[r²SCAN+rVV10] substrate-free Hf0.5Zr0.5O2 film with a thickness of 2 cation layers, cut parallel to the (111) plane of the polar Pca21 crystal, polarization along the c axis, alternating Hf/Zr layers, per 45 Å² surface cell: 4 adsorbed H2O per side, 1 H⁺ moved from the positive to the negative side (remark: not checked against measurements; the lowest empty level may be a vacuum state; some molecules are loosely bound and turn easily; sensitive to the arrangement of H; the k-mesh can miss a band edge): electron affinity χ of the positively poled surface = 1.48 eV, depth of the conduction band minimum below the vacuum level of the negative polar face = 0.45 eV, computed E_gap (counting any surface states) = 4.74 eV
[one-shot HSE06 on r²SCAN+rVV10 orbitals and geometries] unsupported 6-cation-layer ZrO2 (010) slab cleaved from the monoclinic P21/c phase, ε_xx = ε_yy = +3%, clean slab (remark: not checked against measurements; the k-mesh can miss a band edge): electron affinity from the bulk CBM, averaged over both surfaces = 3.28 eV
[HSE06 on r²SCAN+rVV10 geometries] freestanding (112)-oriented tetragonal HfO2 (P42/nmc) thin film with a thickness of 8 cation layers, indexed to lattice parameters 3.6, 3.6 and 5.2 Å, peroxo groups on both faces, from 1 added O per 36 Å² cell on each (remark: not checked against measurements; the k-mesh can miss a band edge): E_vac − E_CBM(bulk) at the surface with the higher vacuum level = 3.16 eV, χ (bulk CBM, lower-E_vac side) = 2.03 eV